Cu(111) (clean) vs. a-HfO2 (6.7 OH nm⁻²), initial uptake of (cyclopentadienyl)tris(dimethylamido)hafnium after the inhibitor bis(dimethylamino)dimethylsilane (100 Pa; a layer with a one-molecule gap in each cell wherever it stays), 10 Pa precursor partial pressure / transition-state theory on rev-vdW-DF2//r²SCAN+rVV10 (no better than guessing on published processes) (remark: this method missed its lab check on sticking probabilities; first steps on ideal surfaces, not a film's selectivity; one patch of a glass that a learned potential made; this approach missed its lab check on selectivity; uptake on Cu(111) may be too high; uptake on HfO2 is rough) / log10 of the uptake selectivity for Cu(111) over HfO2 (ratio of rates) at 150 °C: 2.2 / log10 of the uptake selectivity for Cu(111) over HfO2 (ratio of rates) at 250 °C: 2.7 / log10 of the uptake selectivity for Cu(111) over HfO2 (ratio of rates) at 350 °C: 3.0